Crystal	Space group	Case	Theory	Lowest zone-center optical phonon frequency (negative if imaginary) [1/cm]
ordered MoSe1.25Te0.75	Pm, No. 6	under biaxial strain of -1% in the (001) plane	r²SCAN+D3(BJ)-ATM	22.21
Ge2Si	Imm2	at 8 GPa	PBEsol	72.49